Calculated properties

r²SCAN+rVV10 gives the band of the Si-Si stretch of SiH2 bonded to C and Si (mixed with the motion of the slab's own bonds; one mode per cell) at the reacting site after the step SiH3CH3(g) → SiH2CH3* + H* (at the two atoms of one dimer (bare Si and bare Si)) on clean Si₀.₅Ge₀.₅(001)-2×1 (slab model with a cell area of 2.5 nm²) (remark: the product may have lower forms) a mean length of the stretching bonds of 2.337 Å, a Cartesian force constant between the bond's two atoms (along the bond) of 9.0 eV/Å² and a share of the named motion in the band of 57 %.

r²SCAN+rVV10 gives layered hexagonal ZnS doped with 16.7 cat% Ca, held flat (fully relaxed Zn₄₀Ca₈S₄₈ supercell, one special quasi-random structure) (remark: not checked against measurements) an energy relative to the wurtzite phase of 238.6 meV per formula unit.

HSE06 on r²SCAN+rVV10 geometries predicts that the alpha-PbO₂-type polymorph of TiO₂ with 1 gallium and 1 phosphorus co-substituted for titanium in every 8 formula units (most stable of the configurations tested, unstressed, C2 space group) (remark: not checked against measurements; the α-PbO2-type cell's phonons weren't tested) has a calculated band gap of 3.9 eV.

harmonic transition-state theory on optB88-vdW//rev-vdW-DF2 gives the reaction Ru(cymene)(chd)* → Ru(cyclo[C(C(CH3)2)CHCHC(CH3)CHCH])(chd)* + H* on Ru(10-11) (chd: 1,3-cyclohexadiene, cymene: p-cymene) (remark: the same calculation in rev-vdW-DF2 missed its lab check on barriers; an adsorbate's ring lies on the surface, and has nearly left its metal) a log10 of the backward rate constant in s⁻¹ (300 °C, per site at unit coverages) of -19.7.

r²SCAN on HSE06 geometries gives an O-site vacancy (V_{O}) in zircon (ZrSiO₄) (charge +1, spin 1/2, about Cs symmetry, nucleus: Zr with 8 O at 2.11 to 2.29 Å, 3.66 Å from the atom with the most spin) (remark: this charge is never the stable one) a quadrupole coupling eQVzz/h of ⁹¹Zr of 22.5 MHz and a net spin on the atom (in its Voronoi cell) of 0.011 electrons.

PBEsol predicts that the band of the bend of CH bonded to two C and Ir (mixed with the C-C stretch of CH bonded to two C and Ir; bend of CH bonded to two C and Ru; the 3rd highest in wavenumber of 5 such; 2 modes per cell) at the reacting site after the step RuCp2 → Ru(C5H5)* + C5H5* on bare Ir(111) surface (slab model with a cell area of 1.0 nm²) (remark: not checked against measurements; the product may have lower forms) has an infrared intensity (per cell, field normal to the surface) of 0.0 km/mol.

RPBE ΔSCF on r²SCAN+rVV10 geometries predicts that a Hf atom (bonded to 4 I, and to 3 Co of the surface) of intact adsorbed HfI4 on pristine Co(0001) (at a coverage of 1.19/nm²) (remark: not checked against measurements; about the mean of a spin-split line; less sure for a transition metal in a compound) has a core-level Hf 4f7/2 binding-energy shift (relative to Hf bonded to 4 I in gaseous HfI4, after adding the adsorbate-free surface's work function) of -2.77 eV.

PBE0-D3(BJ) on r²SCAN+rVV10 geometries predicts that the reaction Si-O + H2 → Si-H + H-O of one molecule with one Si-O bond in amorphous Si4O5N2 (at one 1.65 Å bond picked for a low transition state and for a low product, with the attacked Si bonded to 2 O and 2 N, and the leaving O to 2 Si at an angle of 91° to the bond) (remark: not checked against measurements; a learned potential made the glass) has an energy of the molecule beside the bond before it reacts (relative to the free gas and the empty glass) of 0.47 eV.

r²SCAN molecular dynamics gives the recoil ejection of W from the surface of H-modified W(110) (4.7 H nm⁻² added to the bare surface) (0 K, 0.85 nm² cell, W kicked outward along the normal, 10 W-W and 2 W-H bonds to the surface, 1.11 Å below the topmost atom) (remark: not checked against measurements; the free atom's calculated spin isn't the real one's) an outward kinetic energy left to the W once it has escaped (estimated after a recoil of 11.54 eV) of 0.33 eV and an outward kinetic energy left to the W once it has escaped (estimated after a recoil of 14.71 eV) of 3.82 eV.

HSE06 predicts that a single Ni atom adsorbed on free-standing puckered GeS monolayer (remark: the same atoms are lower as another defect; such values missed their lab check) has a transition level above valence band (+1/0) of 1.06 eV, a transition level below conduction band (+1/0) of 1.40 eV, a transition level relative to the vacuum level (+1/0) of -4.54 eV, a transition level above valence band (0/-1) of 1.61 eV, a transition level below conduction band (0/-1) of 0.85 eV and a transition level relative to the vacuum level (0/-1) of -3.98 eV.

PBEsol on r²SCAN+rVV10 geometries predicts that a shorted capacitor of wurtzite Al0.67Sc0.33N (0001) on Al(111) and under Ru(0001) (8 cation planes thick, ordered alloy with zigzag chains of the rarer cation, fcc Al and hcp Ru strained to fit the film, abrupt single-domain model, at the bottom electrode) (remark: the same calculation in r2SCAN+rVV10 missed its lab check; an electrode reconstructed; includes any change in the interface's bonding) has a change in the electron barrier on polarization switching (pointing away from the electrode minus toward it) of 0.10 eV.

DD-PBE0 on HSE06 geometries gives a N-site vacancy adjacent to a Ge substitutional on Al (V_{N}–Ge_{Al}) in wurtzite AlN (charge -1, spin 1/2, about Cs symmetry, nucleus: N with 3 Al at 1.87 to 1.90 Å and 1 Ge at 2.01 Å, 4.37 Å from the atom with the most spin, mean of 2 alike) (remark: this charge is never the stable one) an isotropic ¹⁴N hyperfine coupling a of 10.8 MHz, an axial ¹⁴N hyperfine coupling b (A∥ = a + 2b) of 1.14 MHz, a quadrupole coupling eQVzz/h of ¹⁴N of 1.30 MHz and a net spin on the atom (in its Voronoi cell) of 0.025 electrons.

r²SCAN gives an In vacancy near the interface of Al₂O₃ on an In-terminated InP(001) surface (6.5 Å into the InP from interface 1, the upper cation-terminated (001) face of InP against Al2O3, at a site bonded to 4 P, Fermi level at the VBM of InP, against tetragonal In) (remark: one site in one model; the defect moves or rebonds away from this site; not converged with the cell's size; not checked against measurements) a formation energy (charge +1) of 2.61 eV.

r²SCAN predicts that Rh on Si's site at the perfect screw dislocation in Si (Fd-3m) (Burgers vector 1/2⟨110⟩, line along ⟨110⟩, core structure: glide set, reconstructed with a double period, one defect per 15.4 Å of line) has a distance from Rh to its nearest atom (at the core, charge -1) of 2.26 Å, a Löwdin charge of Rh (at the core, charge -1) of 0.18 e, a distance of its best site from the core's centre (charge -1) of 0.9 Å and an excess Voronoi volume of its best site in the clean core (charge -1) of 4.5 %.

PBEsol on r²SCAN+rVV10 geometries predicts that a short-circuited TiN(111)/Al₀.₆₇Sc₀.₃₃N(0001)/TiN(111) capacitor with a wurtzite film and Ti-terminated electrodes (N = 8 cation planes, zigzag-chain ordered alloy, rock-salt TiN electrodes strained to the film, abrupt, single domain, Pt monolayer in place of the first-plane electrode metal at the top interface, polarization pointing toward the bottom interface) (remark: not checked against measurements; the electrode is strained by up to 5.6%; an electrode reconstructed) has a shift of the top interface's electron barrier from the unmodified interface's of 0.85 eV.

PBEsol on r²SCAN geometries gives Au at an Zr site in a-ZrB₂ (averaged over sites) (remark: not checked against measurements; a learned potential made the glass; some hops end in hardly any well; only 2 sites gave a value; sites were chosen for an easy hop of the host's atom) a barrier to hop into a neighbouring Zr vacancy of 0.73 eV.

r²SCAN predicts that Au on W's site in WO3 (P21/c) has a Bader charge of the Au atom (defect charge 0) of 1.40 e, a Bader charge of the Au atom (defect charge -1) of 1.92 e and a Bader charge of the Au atom (defect charge -3) of 1.50 e.

r²SCAN gives an O atom (neighbours Ga at 1.82 Å (which has 4 O), In at 2.11 Å (5 O), In at 2.12 Å (4 O); 2.46 Å from the defect) at an O vacancy with one H 3.0 Å away (charge 0; as H on metal; the missing O was bonded to 1 In, 1 Ga and 1 Zn; the metals nearest to the vacant site are Zn at 1.7 Å, In at 2.1 Å, Ga at 2.5 Å, Zn at 3.2 Å and Zn at 3.5 Å) in InGaZnO₄ (amorphous, quench rate = 270 K/ps) (remark: not checked against measurements; a learned potential made the glass; this form is never the stable one in HSE06) an isotropic ¹⁷O hyperfine coupling of -38.7 MHz, a principal ¹⁷O hyperfine value (smallest in size) of -28.1 MHz, a principal ¹⁷O hyperfine value (middle in size) of -28.2 MHz and a principal ¹⁷O hyperfine value (largest in size) of -59.8 MHz.

r²SCAN+rVV10 gives layered hexagonal (held flat) AlN with Mg on 6.25% of the cation sites and Mo on 2.08% of the cation sites (stress-free, one quasi-random Al44Mg3MoN48 cell) (remark: not checked against measurements) an energy relative to the wurtzite phase of 170.7 meV per formula unit.

r²SCAN predicts that N on O's site next to interstitial H in bixbyite In2O3 (Ia-3) (net spin 1 μB at charge +3 and 0 μB at charge +2, in a metastable form at charge +3) (remark: it has rearranged away from the named sites; one charge is never the lowest (negative U); the pair isn't bound at some charges; one vibration describes it poorly; one charge would lose its carrier to a band; from an extrapolated curve; such values missed their lab check) has a Huang Rhys factor (charge +3, from the geometry of charge +2) of 35.

rev-vdW-DF2 predicts that the band of the O-H stretch of weakly hydrogen-bonded OH bonded to Si (one mode per cell) at the reacting site after the step O-HfCl3* + Me2NNH2 → O-HfCl2(NHNMe2)* + HCl (earlier: HfCl4 binds at O-H and loses Cl as HCl) on (101) surface of α-cristobalite SiO₂ with 4.9 Q³ silanols/nm² (slab model with a cell area of 1.6 nm²) (remark: such values missed their lab check in r2SCAN+rVV10; the product may have lower forms) has a harmonic wavenumber of 3647 cm-1.

r²SCAN predicts that an O atom (bonded to 3 In and 1 Zn; 2.89 Å from the defect) at an O vacancy with one H 3.1 Å away (charge -1; as H on metal; the missing O was bonded to 3 In; the metals nearest to the vacant site are In at 1.5 Å, In at 2.1 Å, In at 2.4 Å, Zn at 2.4 Å and In at 3.6 Å) in non-crystalline In-Zn oxide of metal composition In:Zn = 2:1 (remark: such values missed their lab check; a learned potential made the glass; it may ionize in a larger cell; metals trap two of the electrons, and in HSE06 such forms are almost never as stable as charge +1; includes a lasting rearrangement of the glass) has a quadrupole coupling C_Q of ¹⁷O of 2.86 MHz and a field-gradient asymmetry η of 0.36.

HISS predicts that interstitial H near the a-La₂O₃/a-SiO₂ interface (distance to interface 2 = 1.8 Å, in a-La₂O₃, CN(O) = 1 at q = +1, CN(La) = 3 at q = -1, EF - E_VBM(a-La₂O₃) = 0, μ referenced to H₂ molecules) (remark: one site in one model; includes a wider rearrangement of the stack; not converged with the cell's size; not checked against measurements) has a formation energy (charge +1) of -3.51 eV.

rev-vdW-DF2 predicts that Al(C₂H₅)₃ on aluminum-terminated γ-TiAl(110) with a pre-existing fluorine coverage of 17.5 atoms per nm² (periodic surface cell of 1.37 square nanometres) (remark: the surface itself rearranges; the layer has a lower arrangement that the search missed; the search may have missed a lower arrangement of the layer; may include a further rebuilding of the surface) has a work function change on adsorption of 0.38 eV and a highest harmonic wavenumber of the adsorbate of 2978 cm-1.